{"compound": "chalcopyrite CuInS2", "system": "Te-on-In substitution, 1 in 8", "method": "GGA-PBEsol", "remark": "doubtful", "net spin magnetic moment per cell [μB]": 0.243, "maximum site-projected spin moment [μB]": 0.051}
{"compound": "NbAu2", "space_group": "P6/mmm", "system": "Mn-on-Au substitution, 1 in 18", "method": "GGA-PBEsol", "remark": "doubtful", "net spin magnetic moment per cell [μB]": 2.672}
{"compound": "ordered In0.6Al0.4P", "space_group": "Cm", "system": "Pb-on-Al substitution (site 1 of 2), 1 in 6", "method": "GGA-PBEsol", "remark": "doubtful", "net spin magnetic moment per cell [μB]": 0.250, "maximum site-projected spin moment [μB]": 0.027}
{"compound": "TaCo2", "space_group": "Fd-3m", "system": "Cr substituting for Co, 1 in 16", "method": "optB88-vdW", "remark": "doubtful", "net spin magnetic moment per cell [μB]": 0.018, "maximum site-projected spin moment [μB]": 0.001}
{"compound": "trigonal LiNbO3", "system": "Pt-on-Nb substitution, 1 in 8", "method": "DFT-LDA", "net spin magnetic moment per cell [μB]": 1, "maximum site-projected spin moment [μB]": 0.352}
{"compound": "Sr3Bi2", "space_group": "R-3c", "system": "Se substituting for Bi, 1 in 12", "method": "r2SCAN+D3(BJ)", "remark": "doubtful: the moment doesn't fit the electron count, so bands are partly filled on this k-mesh", "net spin magnetic moment per cell [μB]": 0.778, "maximum site-projected spin moment [μB]": 0.030}
{"compound": "clinopyroxene MgGeO3", "system": "Mo-on-Mg substitution (site 2 of 2), 25% Mo", "method": "WC", "remark": "doubtful: the moment doesn't fit the electron count, so bands are partly filled on this k-mesh", "net spin magnetic moment per cell [μB]": 2.669, "maximum site-projected spin moment [μB]": 1.551}
{"compound": "Ag3CuCo2Sn2", "space_group": "R-3m", "system": "neutral Cu-on-Co antisite, 32-atom cell", "method": "GGA-PBEsol", "remark": "doubtful", "net spin magnetic moment per cell [μB]": 0.000, "maximum site-projected spin moment [μB]": 0.000}
{"compound": "Cu2HgSnTe4", "space_group": "I-42m", "system": "Cr substituting for Hg, 1 in 4", "method": "r2SCAN meta-GGA", "net spin magnetic moment per cell [μB]": 4.028, "maximum site-projected spin moment [μB]": 3.919}
{"compound": "La5Ru3Al2", "space_group": "I213", "system": "Fe substituting for Ru, 1 in 12", "method": "r2SCAN meta-GGA", "remark": "doubtful: the moment doesn't fit the electron count, so bands are partly filled on this k-mesh", "net spin magnetic moment per cell [μB]": 2.178, "maximum site-projected spin moment [μB]": 2.263}
{"compound": "Rb2PdF2Cl2", "space_group": "Pmm2", "system": "neutral Cl interstitial, 28-atom cell", "method": "rVV10", "net spin magnetic moment per cell [μB]": 0.999, "maximum site-projected spin moment [μB]": 0.238}
{"compound": "TlGaF6", "space_group": "R-3", "system": "Si-on-Ga substitution, 1 in 4", "method": "r2SCAN+D3(BJ)", "remark": "doubtful", "net spin magnetic moment per cell [μB]": 0.407, "maximum site-projected spin moment [μB]": 0.033}